With PBEsol, we obtain for Co5Al4 (space group I4/mmm) (-3% biaxial strain in the (001) plane) an out-of-plane strain normal to (001) of 3.518 %. With PBEsol, we obtain for Fe$_{5}$CoNi$_{2}$ (space group I4/mmm, #139) ((001) plane strained biaxially by -1%) an out-of-plane strain normal to (001) of 0.932 %. Calculations on Au$_{5}$Zn$_{3}$ (space group P4/mmm, #123) ((001) plane strained biaxially by +1%) with r2SCAN yield an out-of-plane strain normal to (001) of -1.373 %. With PBEsol, we obtain for BaVMnP2 (space group I-4m2) (-0.75% biaxial strain in the (001) plane) (remark: doubtful) an out-of-plane strain normal to (001) of 0.733 %. Calculations on FeCo$_{2}$Ge (space group P4/mmm, #123) ((001) plane strained biaxially by -1.6%) with PBEsol yield an out-of-plane strain normal to (001) of 2.622 %. Calculations on Ga$_{2}$AlAs$_{3}$ (space group I$\bar{4}$m2, #119) ((001) plane strained biaxially by +2.4%) with r2SCAN yield an out-of-plane strain normal to (001) of -2.175 %. With r2SCAN, we obtain for B2 LuZn ((001) plane strained biaxially by -2.4%) (remark: doubtful) an out-of-plane strain normal to (001) of 2.310 %. With HSE06, we obtain for CdSnZn$_{2}$Te$_{4}$ (space group I$\bar{4}$, #82) ((001) plane strained biaxially by +1.5%) an out-of-plane strain normal to (001) of -2.279 %. With PBEsol, we obtain for triiron aluminide (space group I4/mmm, #139) ((001) plane strained biaxially by -1%) an out-of-plane strain normal to (001) of 1.667 %. With PBEsol, we obtain for Fe$_{3}$CoMnNi (space group P4mm, #99) ((001) plane strained biaxially by -1.6%) an out-of-plane strain normal to (001) of 2.924 %. With r2SCAN, we obtain for Ta$_{2}$Nb$_{5}$ (space group I4/mmm, #139) ((001) plane strained biaxially by -2%) an out-of-plane strain normal to (001) of 2.263 %. Calculations on ZrTiGe$_{2}$O$_{8}$ (space group I$\bar{4}$, #82) ((001) plane strained biaxially by +1.2%) with HSE06 yield an out-of-plane strain normal to (001) of -1.148 %. Calculations on VMn$_{2}$Si (space group P4/mmm, #123) ((001) plane strained biaxially by +3%) with PBEsol yield an out-of-plane strain normal to (001) of -2.325 %. With PBEsol, we obtain for CeFeSi (space group P4/nmm, #129) ((001) plane strained biaxially by +1.5%) an out-of-plane strain normal to (001) of -1.001 %. Calculations on AgCo$_{4}$ (space group I4/m, #87) ((001) plane strained biaxially by -3%) with PBEsol yield an out-of-plane strain normal to (001) of 3.967 %. With r2SCAN, we obtain for Ag$_{3}$Cu$_{4}$ (space group I4/mmm, #139) ((001) plane strained biaxially by -2%) an out-of-plane strain normal to (001) of 3.702 %.